r2SCAN predicts that Co-doped Σ5 (210)[001] symmetric tilt grain boundary in fcc Rh (solute in place of Rh, solute density per area 3.1 nm⁻²) has a shortest Co–Rh interatomic distance of 2.31 angstrom, a Q$_{Bader}$ of solute Co of 0.44 e, a normal expansion relative to the clean grain boundary of -0.10 angstrom and a Co dopant magnetic moment of 2.13 μB.